Calculated properties

With RPBE at r²SCAN's lattice, we obtain for the Hf-H pair (Hf_{Al}–H_{i}) in theta-Al2O3 in C2/m (q = -2, point group Cs) an average H–Al bond length (2 bonds of the defect H, 100-site supercell, single k-point) of 1.762 Å.
With GGA-PBEsol, we obtain for the band of the Si-O stretch of OH bonded to Si (mixed with the bend of OH bonded to Si; motion of the slab's own bonds; the lower in wavenumber of 2 such; 3 modes per cell) at the reacting site before the step O-H* + Hf(MeCp)2Me(OMe) → O-Hf(MeCp)2Me* + MeOH on α-cristobalite SiO2(101) with 4.9 single silanols per nm² (1.6 nm² cell) (remark: such values missed their lab check in r2SCAN+rVV10) an intensity-weighted average harmonic wavenumber of 894 cm-1.
With RPBE//rev-vdW-DF2, we obtain for *BH3 → *BH2 + *H on Ru(0001) predosed with oxygen to 11.8 atoms nm⁻² (in-plane cell area 1.02 nm²) (remark: any barrier to entering the layer is left out) a transition-state energy relative to the gas-phase reactant of -0.61 eV.
With ωB97X-D3(BJ), we obtain for the TS of the protolysis SiCl2(OH)2(g) + H2O(g) → SiCl(OH)3(g) + HCl(g) (singlet pathway) a breaking silicon–chlorine bond distance of 2.52 Å, a Mayer bond order for the Si-Cl bond being cleaved of 0.56, a breaking hydrogen–oxygen bond distance of 1.00 Å, a Mayer bond order for the H-O bond being cleaved of 0.81, a forming Si–O bond length of 1.83 Å and a BO_Mayer(Si–O) of the forming bond of 0.74.
Calculations on a cluster of 5 Re atoms on a MoTe2 monolayer with r²SCAN+rVV10 (remark: this method missed its lab check; reactions weren't searched for, so a lower one may exist) yield an energy of the configuration with broken surface bonds relative to the lowest-energy intact one of -10.27 eV.
Calculations on the reaction MoF5* → MoF4* + F* on Si-terminated tetragonal MoSi2(112) precovered with 16.9 Si per nm² (1.24 nm² cell) with RPBE//rev-vdW-DF2 (remark: the surface itself rearranges; the layer rearranges into a lower form than its reference; an adsorbed state may be short-lived; a ligand has nearly left the adsorbed molecule; the layer has a lower arrangement that the search missed; counts from the reactant's rearranged layer; no saddle, as the path falls straight to the products; the top lies below the separated reactants or products) yield an E_max(proposed path) − E(adsorbed reactant) of -0.02 eV.
Calculations on an O atom (bonded to 1 In, 2 Ga and 1 Zn; 3.72 Å from the defect) at interstitial H (charge +1; as a hydroxyl; nearest metals Zn at 2.3 Å, Zn at 2.5 Å, In at 2.6 Å, In at 2.8 Å and In at 2.8 Å) in a-In–Ga–Zn–O with cation ratio In:Ga:Zn = 3:1:1 with r²SCAN (remark: such values missed their lab check; a learned potential made the glass; includes a lasting rearrangement of the glass) yield a ¹⁷O QCC (C_Q) of 3.10 MHz and an asymmetry parameter η of the electric field gradient tensor of 0.86.
Calculations on As on Si's site next to F on C's site in 4H-SiC in P63mc (4H polytype, charge +1, spin 1/2, on the hexagonal site of Si and the quasi-cubic site of C, about C1 symmetry, nucleus: Si with 4 C at 1.88 to 1.90 Å, 2.96 Å from the atom with the most spin) with HSE (remark: the isotropic part lacks core polarization) yield a smallest-magnitude principal value of the ²⁹Si hyperfine tensor of -24.9 MHz, a ²⁹Si principal hyperfine coupling constant (intermediate in magnitude) of -26.0 MHz and a ²⁹Si HF tensor principal value Aii (largest in magnitude) of -31.4 MHz.
Calculations on a Pd interstitial defect (Pd_{i}) in Al2SbAs in P-4m2 (alloy with ordered site occupancies, growth conditions best suited to forming the defect, μ_Pd − μ_Pd(elemental) = -1.36 eV) with r²SCAN+rVV10 with HSE06 band edges (remark: a lower state may be missing; not checked against measurements) yield a defect formation energy at the valence band maximum (q = +2) of 1.53 eV, a defect formation energy at the valence band maximum (q = +1) of 1.50 eV, a defect formation energy at the valence band maximum (q = 0) of 1.88 eV and a defect formation enthalpy with the Fermi energy at midgap of 1.88 eV.
Calculations on solid C14H29BN2 (SMILES C#CB(N(C(C)C)C(C)C)N(C(C)C)C(C)C) (molecular solid, SG Pbca, 8 f.u./cell) with PBE0-D4//rev-vdW-DF2 (remark: the same calculation in rev-vdW-DF2 missed its lab check on differences between like compounds) yield a static sublimation energy without vibrational contributions of 83.1 kJ/mol, a sublimation enthalpy at 298 K, estimated as the static lattice energy magnitude minus 2RT of 78.1 kJ/mol and a static sublimation energy (D4 dispersion term only) of 96.4 kJ/mol.
With transition-state theory with Eckart tunneling on ωB97M-V//ωB97X-D3(BJ), we obtain for gas-phase ligand exchange between Rh(CH2CHCH2)(CO)2 and SiCl(CH3)3 to form RhCl(CO)2 and Si(CH2CHCH2)(CH3)3 (remark: not checked against measurements) a log10(k∞/cm³ molecule⁻¹ s⁻¹) at 100 °C of -32.5, a log10(k∞/cm³ molecule⁻¹ s⁻¹) at 200 °C of -29.0, a log10(k∞/cm³ molecule⁻¹ s⁻¹) at 300 °C of -26.8 and a log10(k∞/cm³ molecule⁻¹ s⁻¹) at 400 °C of -25.2.
With RPBE on rescaled r²SCAN geometries, we obtain for a free-standing 0.62 nm thick (110) film of CoSi in P2_13 (N = 12 layers, Si-terminated both sides, cleaved 0.58 Å above the next mixed Co/Si layer, F coverage 3.7 nm⁻² (ordered, top face only)) (remark: functionals differ widely on its moments) a maximum magnetic moment per atomic site of 0.64 μB, a minimum local magnetic moment (negative if antiparallel to the largest) of -0.01 μB and a sum of local magnetic moments per 17-atom cell of 2.24 μB.